amorphous SiO₂ surface bearing 4.1 OH groups per nm², bis(ethylcyclopentadienyl)ruthenium adsorbed on a full inhibitor layer of CF3COOH (bound by CF3COOH + OH* → C2O2F3* + H2O; 3.4 per nm²), less one molecule per cell,, 1.45 nm² supercell, gas pressure 10 Pa; transition-state theory on optB88-vdW//r2SCAN+rVV10 (remark: not checked against measurements; one patch of a glass that a learned potential made; the slab has a lower form; with estimated vibrations); log10 of the equilibrium fractional coverage by the intact molecule at 250 °C, ignoring reactions -4.2